Calculated properties

1. K3BS3 [P21/c]: r2SCAN+rVV10 magnetic moment 0.00 Bohr magnetons per atom
2. CsAuAs$_{4}$O$_{6}$ [P6/mmm]: vdW-DF3-opt2 magnetic moment 0.00 Bohr magnetons per atom
3. cubic antiperovskite Ba$_{3}$BiN: r2SCAN+rVV10 magnetic moment 0.00 Bohr magnetons per atom
4. α-Hg$_{3}$S$_{2}$Cl$_{2}$ [I2$_{1}$3]: r2SCAN+rVV10 magnetic moment 0.00 Bohr magnetons per atom
5. Ta$_{3}$Nb$_{2}$Sn$_{2}$Te$_{2}$ [Cm]: PBE magnetic moment 0.00 Bohr magnetons per atom
6. ZrPd$_{2}$Au [I4/mmm]: PBE magnetic moment 0.00 Bohr magnetons per atom
7. TaRhTe$_{2}$ [P3m1]: r2SCAN+rVV10 magnetic moment 0.00 Bohr magnetons per atom
8. Cs$_{3}$Sc$_{2}$Br$_{9}$ [P6$_{3}$/mmc]: r2SCAN+rVV10 magnetic moment 0.00 Bohr magnetons per atom
9. Cu$_{2}$Ta$_{3}$PS$_{4}$ [Pm]: LDA magnetic moment 0.00 Bohr magnetons per atom
10. HoPtSn [P-62m]: r2SCAN (remark: 4f moments left out) magnetic moment 0.00 Bohr magnetons per atom
11. perovskite-type LaRh$_{3}$B: r2SCAN+rVV10 magnetic moment 0.11 Bohr magnetons per atom
12. Th$_{2}$Zn$_{3}$Sb$_{3}$N$_{2}$ [Imm2]: r2SCAN magnetic moment 0.00 Bohr magnetons per atom
13. CaSnO$_{3}$ [R-3]: r2SCAN+rVV10 magnetic moment 0.00 Bohr magnetons per atom
14. La$_{2}$IrSn [I4/mmm]: r2SCAN+rVV10 magnetic moment 0.00 Bohr magnetons per atom
15. LiAl$_{3}$B$_{2}$O$_{8}$ [P2$_{1}$/c]: r2SCAN magnetic moment 0.00 Bohr magnetons per atom
16. Ba$_{2}$CeO$_{4}$ [Pbam]: r2SCAN magnetic moment 0.00 Bohr magnetons per atom